Calculated properties

At the DFT-LDA level, Cd3HgSTe3 (P3m1) shows a bulk modulus B_0 of 48 GPa.

According to PET-OMat-S (machine-learned potential), YLuZn17 (R3m) has a bulk modulus B_0 of 79 GPa.

At the rigid-ion Morse (force field) level, cubic perovskite barium zirconate shows a bulk modulus B_0 of 181 GPa.

According to PET-OMAD-S (machine-learned potential), SnSi2Ge3 (I-4m2) has a bulk modulus B_0 of 64 GPa.

According to MACE-MPA-0 (machine-learned potential), Nb2Al5Ga (C222) has a bulk modulus B_0 of 160 GPa.

At the PET-MAD-S 1.6 (machine-learned potential) level, GaAl2AsSb2 (Imm2) shows a bulk modulus B_0 of 55 GPa.

At the DFT (PBEsol) level, CoCu (P-6m2) shows a bulk modulus B_0 of 195 GPa.

At the MACE-MPA-0 (machine-learned potential) level, Ni2GeSi (P21/m) shows a bulk modulus B_0 of 150 GPa.

According to rVV10, WMoO6 (Pmc21) has a bulk modulus B_0 of 65 GPa.

At the MACE-MPA-0 (machine-learned potential) level, Bi2TaSbO8 (Immm) shows a bulk modulus B_0 of 149 GPa.

At the DFT (PBEsol) level, HfZrN2 (P-6m2) shows a bulk modulus B_0 of 275 GPa.

According to PET-OMat-S (machine-learned potential), NbW2Mo2 (Fmm2) has a bulk modulus B_0 of 252 GPa.

At the DFT (PBEsol) level, LiSr3AsO6 (R-3c) shows a bulk modulus B_0 of 109 GPa.

According to SevenNet-l3i5 (machine-learned potential), MnCoBi3Sb (Pm) (remark: doubtful: it relaxed to a cell whose proportions differ from the given one's by over 8%) has a bulk modulus B_0 of 61 GPa.

According to DFT (PBEsol), cubic barium stannate has a bulk modulus B_0 of 150 GPa. Experiment gives it a bulk modulus of 146 GPa (cubic, ceramic).

At the MACE-MPA-0 (machine-learned potential) level, YAl3PN3 (Cm) shows a bulk modulus B_0 of 134 GPa.

According to GFN1-xTB (tight binding), MoSi4C5 (R3m) has a bulk modulus B_0 of 173 GPa.

At the DFT (PBEsol) level, Pb2GeSi3C6 (P31m) shows a bulk modulus B_0 of 166 GPa.

According to r2SCAN meta-GGA, SiGe3C4 (P-43m) has a bulk modulus B_0 of 204 GPa.

According to MACE-MPA-0 (machine-learned potential), In3Ga2P3As2 (R3m) has a bulk modulus B_0 of 65 GPa.

According to DFT (PBE), BaSrSi4 (C2221) has a bulk modulus B_0 of 55 GPa.

According to r2SCAN meta-GGA, Hf3As2S3 (P-62m) (remark: doubtful: the cell is unstable against strain in DFT) has a bulk modulus B_0 of 103 GPa.

According to PET-OMAD-S (machine-learned potential), Ta5NbC6 (Pmmm) has a bulk modulus B_0 of 302 GPa.

At the DFT (PBE) level, In4GaP2As3 (Imm2) shows a bulk modulus B_0 of 54 GPa.

At the CHGNet 0.3.0 (machine-learned potential) level, Si3GeC4 (P-43m) shows a bulk modulus B_0 of 172 GPa.

At the DFT (PBEsol) level, Sr2CaAsBr3 (P4/mmm) shows a bulk modulus B_0 of 34 GPa.

According to PET-OMAD-S (machine-learned potential), In4GaAlN6 (Cm) has a bulk modulus B_0 of 149 GPa.

At the PET-MAD-S 1.6 (machine-learned potential) level, TaNbCN (Imm2) shows a bulk modulus B_0 of 259 GPa.

At the PET-MAD-S 1.6+D3(BJ) (machine-learned potential) level, Sb4Se3Te2S (Cm) shows a bulk modulus B_0 of 30 GPa.

At the rigid-ion Morse (force field) level, Sr3Ca2O5 (C2/m) shows a bulk modulus B_0 of 89 GPa.

According to SevenNet-0 (machine-learned potential), Hf4Ni4PbSi3 (P-43m) has a bulk modulus B_0 of 157 GPa.

According to MACE-MPA-0 (machine-learned potential), ZnAl4HfN6 (Cm) has a bulk modulus B_0 of 169 GPa.